Compound, Symmetry, Method, Result
C15H10CsNO5, P21, r2SCAN+rVV10, electric field gradient Vzz at Cs -15.2 ×10²¹ V/m²; (Vxx − Vyy)/Vzz at the Cs site 0.31; magnitude of e²qQ/h at the Cs site 1.26 MHz; max. NQR freq. (Cs) 0.267 MHz; electric field gradient Vzz at N -6.68 ×10²¹ V/m²; (Vxx − Vyy)/Vzz at the N site 0.04
In2ZnMg, "R-3m, #166", DFT (r2SCAN), Zn 3d electron count per atom (filled states) 10; Zn 3d-band center vs. EF (occupied states) -7.68 eV; In 5s electron count per atom (filled states) 1.5; In 5s-band center vs. EF (occupied states) -5.24 eV; In 5p electron count per atom (filled states) 2.6; In 5p-band center vs. EF (occupied states) -3.18 eV
Au2ScY, "P4/mmm, #123", DFT (r2SCAN), wavelength of the dip in R(λ) 480 nm; R at the reflectance dip 28 %
Al3O3N, "R-3m, #166", DFT (r2SCAN), K/G 1.56; longitudinal sound velocity 10.8 km s⁻¹; transverse acoustic velocity 6.33 km s⁻¹; mean sound velocity vm 7.02 km s⁻¹; Debye temperature (ΘD) 1002 K; minimum lattice thermal conductivity 3.0 W m⁻¹ K⁻¹
Zn6Ag2Cu, "Cmmm, #65", DFT (r2SCAN), "unscreened free-electron (Drude) plasma energy 7.63 eV; minimum principal-axis bare plasma energy ħω_p,min 7.11 eV; energy of the lowest-lying plasmon 11.06 eV; localized surface plasmon resonance quality factor −ε1/ε2 at 633 nm 1.1; percentage of solar radiation absorbed by an opaque slab 20 %; T_vis of a 10 nm film 24 %"
KNaCeSe3, P21/m, r2SCAN + SOC, band gap Eg including spin-orbit coupling (r2SCAN) 0.77 eV
Pt2VMg, "P4/mmm, #123", DFT (r2SCAN), unscreened free-electron (Drude) plasma energy 3.65 eV; energy of the lowest-lying plasmon 10.80 eV; localized surface plasmon resonance quality factor −ε1/ε2 at 633 nm 0.16; percentage of solar radiation absorbed by an opaque slab 37 %; T_vis of a 10 nm film 20 %; interband ε2 averaged over 800–2500 nm 54
Ti3CrTe6, "R-3, #148", hybrid DFT (HSE06), calculated VBM–CBM gap 0.00 eV
CsSnSbF6, P3, DFT (r2SCAN), average Cs Bader charge 0.94 e; average Sn Bader charge 1.57 e; average Sb Bader charge 2.22 e; average F Bader charge -0.79 e
Pu3InTl2O12, "C2, #5", DFT (r2SCAN), energy above the ground-state hull 139 meV per atom; cohesive energy 4.93 eV atom⁻¹; calculated density 7.24 g/cm^3; formation energy with SOC -2.193 eV atom⁻¹
Ga2AuCu, "Imm2, #44", DFT (r2SCAN), σ_abs/V for a small spherical nanoparticle in water at λ = 400–700 nm 9.0 μm²/μm³; σ_abs/V for a small spherical nanoparticle in water at λ = 700–1350 nm 3.1 μm²/μm³
YC2O6, "I-42d, #122", DFT (r2SCAN), (ρλ)_max (worst transport axis) 144 ×10⁻¹⁶ Ω m²; spin polarization of the current -100 %
Zn2Au4Pd3, "Immm, #71", DFT (r2SCAN), Pd 4d partial density of states at the Fermi level per eV per Pd atom 0.23; Au 5d partial density of states at the Fermi level per eV per Au atom 0.095; Zn 3d partial density of states at the Fermi level per eV per Zn atom 0.006
SnPd6Y2, "P-3m1, #164", DFT (r2SCAN), compression modulus 127 GPa
Bi2SnRh7Te2, "C2/m, #12", DFT (r2SCAN), Bi 6s electron count per atom (filled states) 1.8; Bi 6s-band center vs. EF (occupied states) -11.14 eV; Bi 6p electron count per atom (filled states) 3.0; Bi 6p-band center vs. EF (occupied states) -3.28 eV; Te 5s electron count per atom (filled states) 1.7; Te 5s-band center vs. EF (occupied states) -12.35 eV
SnAg6Te4, "Fmm2, #42", r2SCAN+rVV10, CIELAB lightness L* 73; a* value 0.00; CIE 1976 b* coordinate 1; colour coordinate C* (CIELAB) 2